First-principles data

| crystal | space group | system | functional | remark | result |
|---|---|---|---|---|---|
| CuNiO2 | R-3m, #166 | cell parameters taken from CuFeO2 | PBEsol+DMFT | doubtful: a control may not isolate what it is meant to, or may not be quite as described | largest lasting moment of a d shell in the paramagnet 1.412 μB; largest instantaneous moment of a d shell 1.669 μB; mass enhancement of the quasiparticles 3.738 |
| MgRh2S4 | Fd-3m, #227 | cell parameters taken from MnRh2S4 | PBEsol+DMFT | - | largest lasting moment of a d shell in the paramagnet 0.000 μB; largest instantaneous moment of a d shell 1.153 μB |
| Ti2Cr2CN3 | Cmm2, #35 | under uniaxial strain of +1.5% in the [001] direction, other dimensions fixed | PBEsol+DMFT | - | largest lasting moment of a d shell in the paramagnet 2.545 μB; largest instantaneous moment of a d shell 2.899 μB |
| Au3NbTe4 | P-43m, #215 | - | PBEsol+DMFT | - | largest lasting moment of a d shell in the paramagnet 0.000 μB; largest instantaneous moment of a d shell 1.744 μB |